DFT results

crystal & space group & functional & real part of the dielectric function at 633 nm & imaginary relative permittivity (2nk) at 633 nm \\
\hline
HfZrRuRh & F-43m & r²SCAN & -0.12 & 14 \\